First-principles data

r²SCAN+rVV10 gives alpha-NaFeO2-type BiKSe<sub>2</sub> (at 300 K) a lattice thermal conductivity (a) of 2.0 W/(m K), a lattice thermal conductivity (b) of 2.0 W/(m K) and a lattice thermal conductivity (c) of 1.4 W/(m K).
r²SCAN+U gives IrScMnO<sub>6</sub> (space group P-31c, No. 163) (at 600 K) (remark: metallic, and in good metals electrons carry most of the heat; the lattice part leaves out scattering by electrons, so may be too high) a lattice thermal conductivity of 3.4 W/(m K), an isotopically pure lattice thermal conductivity of 3.5 W/(m K), a lattice thermal conductivity in 100 nm grains of 3.0 W/(m K), a lattice thermal diffusivity of 0.93 mm²/s, an isochoric heat capacity of 3.69 MJ/(m³ K) and a heat capacity weighted anharmonic linewidth percent of frequency of 3.9.